InGa2Al3As2P4 [Cm] / LDA (remark: doubtful: it includes the strain energy of another functional's geometry) / ΔH_mix relative to InGa2Al3As6 (Cm) and InGa2Al3P6 (Cm): 1.427 meV per atom